## non-crystalline InGaZnO4 formed by cooling at 3 kelvin per picosecond, O atom (bonded to 2 Ga and 1 Zn; 2.67 Å from the defect) at interstitial H (charge +1; as a hydroxyl; nearest metals Zn at 2.3 Å, Ga at 2.4 Å, Zn at 2.4 Å, In at 2.6 Å and Zn at 2.7 Å)
r²SCAN results
remark: not checked against measurements; a learned potential made the glass; without the cell's charged background, about 0.2 eV higher per unit of positive charge; with the core hole its sign may differ
initial-state O 1s binding-energy shift (relative to its element's mean in the defect-free film): -0.43 eV
initial-state O 1s binding-energy shift (relative to the same atom without the defect): -0.05 eV

## α-MoSi2
GGA-PBEsol results
lattice constant a: 3.1904 Å
lattice constant c: 7.8209 Å
expt.: a = 3.21, c = 7.88 Å (MoSi2 type (C11b))

## Al5Mo in R-3c
PBEsol + Boltzmann transport results
remark: the same calculation in r2SCAN missed its lab check
phonon-limited resistivity at 373 K (along a): 26.3 μΩ cm
phonon-limited resistivity at 373 K (along c): 26.0 μΩ cm
phonon-limited resistivity at 373 K (averaged over directions): 26.2 μΩ cm

## C2 adsorbed on N/Ti-terminated TiN(100)
optB88-vdW//rev-vdW-DF2 results
remark: the same calculation in rev-vdW-DF2 missed its lab check
formation energy (against CH4(g) and H2(g)): 5.16 eV

## Rb2Au3 in Immm, r2SCAN-relaxed structure, a < b < c
HSE06 + Boltzmann transport with a constant relaxation time results
remark: the same calculation in r2SCAN missed its lab check on Hall coefficients for a constant mean free path; so anisotropic that a polycrystal's value can lie far from the mean
ordinary weak-field Hall coefficient at 295 K (negative if electron-like) (field along a): -4.33 ×10⁻¹⁰ m³/C
ordinary weak-field Hall coefficient at 295 K (negative if electron-like) (field along b): -4.98 ×10⁻¹⁰ m³/C
ordinary weak-field Hall coefficient at 295 K (negative if electron-like) (field along c): 0.881 ×10⁻¹⁰ m³/C
ordinary weak-field Hall coefficient at 295 K (negative if electron-like) (averaged over directions): -2.81 ×10⁻¹⁰ m³/C

## rocksalt MgO, Vac_O–Li_Mg center, lowest-energy structure taken separately for each charge
HSE06 results
remark: not checked against measurements
lowest principal value of the elastic dipole (positive if it expands the crystal) (charge -1, Fermi level at the valence band top): 2.4 eV
middle principal value of the elastic dipole (positive if it expands the crystal) (charge -1, Fermi level at the valence band top): 2.6 eV
highest principal value of the elastic dipole (positive if it expands the crystal) (charge -1, Fermi level at the valence band top): 2.6 eV

## Pca2_1 Hf0.5Zr0.5O2:(Al,Ce) with 6.25% Al and 3.12% Ce on the cation sublattice and 1.56% charge-compensating V_O on the O sublattice, mechanically free, single Zr15Hf14Al2CeO63 SQS, monodomain, long axis as 1, polarization as 3, sign of P taken from the fluorite reference
r²SCAN results
remark: not checked against measurements
piezoelectric constant d33: -2.5 pm/V
piezoelectric constant d31: -3.7 pm/V
piezoelectric constant d32: -2.1 pm/V
piezoelectric constant d15: -3.9 pm/V
piezoelectric constant d24: 8.9 pm/V
piezoelectric constant d33,f of a clamped film (along c): -4.14 pm/V

## wurtzite AlN in P6_3mc, H_N defect, q = +2, n_def = 1 × 10²⁰ cm⁻³, no scattering by free carriers
PBEsol (partly with r²SCAN force constants) + T-matrix and Boltzmann transport results
remark: the same calculation in r2SCAN missed its lab check on dopants that give free carriers; the defect's scattering is probably a little low
mean phonon-defect scattering rate (2 THz): 0.63 ns⁻¹
mean phonon-defect scattering rate (3 THz): 5.5 ns⁻¹
mean phonon-defect scattering rate (4 THz): 120 ns⁻¹
mean phonon-defect scattering rate (6 THz): 150 ns⁻¹
mean phonon-defect scattering rate (8 THz): 130 ns⁻¹
mean phonon-defect scattering rate (12 THz): 100 ns⁻¹

## the gas-phase silylation HfI4 + Si2H6 → Hf(SiH3)I3 + SiH3I
PBE0-D3(BJ)//ωB97X-D3(BJ) results
remark: not checked against measurements
reaction enthalpy at 298 K: 111.7 kJ/mol

## [Cr(OH)2(H2O)3] in aqueous solution, square pyramidal, quintet
ωB97M-V/SMD//B3LYP-D4 with 12 explicit outer waters results
total intrinsic atomic orbital charge on the outer waters: -0.14 e

## C in Fd-3m, slip by 1/2[1-10] on (111), glide-set slip
PBEsol on r²SCAN geometries results
remark: not checked against measurements
unstable stacking fault energy (relaxed only along the normal): 14287 mJ/m²

## Ga on B's site in free-standing monolayer h-BN
rev-vdW-DF2 results
remark: such values missed their lab check
transition level above valence band (0/-1): 3.52 eV
transition level relative to the vacuum level (0/-1): -2.45 eV

## BPSG oxide with atomic ratios B/Si = 3/14 and P/Si = 2/14 (simulation cell Si28B6P4O75), one NO molecule, energetically preferred site in one glass model, centered 2.76 Å from the nearest atom of the unperturbed network, closest approach N–O at 2.68 Å
r²SCAN on r²SCAN+rVV10 geometries results
remark: not checked against measurements; the glass is a bond-switching model; the search can miss sites where the gas takes an electron or reacts
solution energy (from the free gas, negative if bound): -0.10 eV

## the reaction CH* → C* + H* on Al/Sc-terminated Al3Sc(111) precovered with 13.8 Al per nm², 1.16 nm² cell
optB88-vdW//rev-vdW-DF2 results
remark: not checked against measurements
reaction energy (each species adsorbed separately): 0.68 eV

## product complex of the gas-phase ligand exchange Ru(C2H5)Cp(CO)2 + AlI3 → RuCpI(CO)2 + Al(C2H5)I2, singlet state
PW6B95-D3(BJ)//ωB97X-D3(BJ) results
remark: not checked against measurements
enthalpy at 298 K relative to the separated reactants: -109.2 kJ/mol

## InAl7N8 in Cm, Ta_In defect, alloy with an ordered atomic arrangement
HSE06 results
highest stable charge: 2 e
lowest stable charge: 0.00 e

## hydroxylated monoclinic ZrO2(-111), with 4.5 bridging OH per nm², reaction O-H* + Ru(tmm)(CO)3 → O-Ru(CO)3(tmm·H)* (Ru(tmm)(CO)3 = tricarbonyl(trimethylenemethane)ruthenium) at a full inhibitor layer of bis(dimethylamino)dimethylsilane (bound by SiMe2(NMe2)2 + H* → SiC4H12N* + C2H7N; 2.3 per nm²), less one molecule per cell,, 1.33 nm² cell, gas at 10 Pa
transition-state theory on optB88-vdW//r²SCAN+rVV10 results
remark: not checked against measurements; the product can fall back, so it assumes a further step that takes 1 s; with estimated vibrations
log10 of the net rate per site in s⁻¹, ignoring competing reactions (150 °C): -7.6
log10 of the net rate per site in s⁻¹, ignoring competing reactions (250 °C): -8.5
log10 of the net rate per site in s⁻¹, ignoring competing reactions (350 °C): -9.3

## cod adsorbed on Ru(0001), cod: 1,5-cyclooctadiene
detailed balance with unit sticking on r²SCAN+rVV10//rev-vdW-DF2 results
remark: the same calculation in rev-vdW-DF2 missed its lab check on binding energies
log10 of the desorption rate constant in s⁻¹ (200 °C): -12.5
log10 of the desorption rate constant in s⁻¹ (300 °C): -7.0
log10 of the desorption rate constant in s⁻¹ (400 °C): -3.1

## anatase TiO2 with 1 Y for Ti and 1 Sb for Ti in 8 formula units, lowest arrangement found, stress-free
HSE06 on r²SCAN+rVV10 geometries results
remark: the same calculation in r2SCAN+rVV10 missed its lab check; these methods wrongly put other TiO2 phases below rutile
energy relative to the rutile phase: -53.9 meV per formula unit

## zircon-type HfSiO4, Mn_Hf defect, lowest-energy structure taken separately for each charge
HSE06 results
remark: the supercell may bias an open shell's anisotropy; not checked against measurements
lowest principal value of the elastic dipole (positive if it expands the crystal) (charge -2, Fermi level at the valence band top): 7.6 eV
middle principal value of the elastic dipole (positive if it expands the crystal) (charge -2, Fermi level at the valence band top): 7.6 eV
highest principal value of the elastic dipole (positive if it expands the crystal) (charge -2, Fermi level at the valence band top): 12.6 eV

## OH-terminated a-WO3 (4.1 OH/nm²) as a model for tungsten native oxide, tetrakis(ethylmethylamido)hafnium adsorbed, A = 1.46 nm² per cell
transition-state theory on r²SCAN+rVV10 results
remark: not checked against measurements; one patch of a glass that a learned potential made
Arrhenius activation energy of molecular desorption (250 °C): 1.75 eV
log10 of the prefactor of molecular desorption in s⁻¹ (250 °C): 22.0
log10 of the rate constant of molecular desorption in s⁻¹ (150 °C): 1.1
log10 of the rate constant of molecular desorption in s⁻¹ (250 °C): 5.1
log10 of the rate constant of molecular desorption in s⁻¹ (350 °C): 7.8
log10 of the rate constant of molecular desorption in s⁻¹ (450 °C): 9.7

## Ba2NiSi3 in P-62m, structure optimized with r2SCAN
PBEsol + Boltzmann transport with a constant mean free path results
remark: the same calculation in r2SCAN missed its lab check; the mean Hall coefficient's sign depends on the scattering that is assumed; so anisotropic that a polycrystal's value can lie far from the mean
ordinary weak-field Hall coefficient at 295 K (negative if electron-like) (field along a): -0.003 ×10⁻¹⁰ m³/C
ordinary weak-field Hall coefficient at 295 K (negative if electron-like) (field along c): -7.74 ×10⁻¹⁰ m³/C
ordinary weak-field Hall coefficient at 295 K (negative if electron-like) (averaged over directions): -2.58 ×10⁻¹⁰ m³/C

## reaction 5/9 Al3Sc(s) + Al(CH3)2Cl(g) → 2/3 Al4C3(s) + 1/3 ScCl3(s) + 2/9 ScH2(s) + 25/9 H2(g)
rev-vdW-DF2 results
remark: this method missed its lab check, putting depositions too far uphill
electronic reaction energy: -0.65 eV
reaction free energy with each gas at 1 bar (200 °C): -1.58 eV
reaction free energy with each gas at 1 bar (300 °C): -1.67 eV
reaction free energy with each gas at 1 bar (400 °C): -1.76 eV

## monoclinic (P21/c) ZrO2 with Ba on 6.25% of the cation sites and W on 6.25% of the cation sites, stress-free, one quasi-random Zr28Ba2W2O64 cell
r²SCAN results
remark: not checked against measurements
mean optical permittivity: 4.85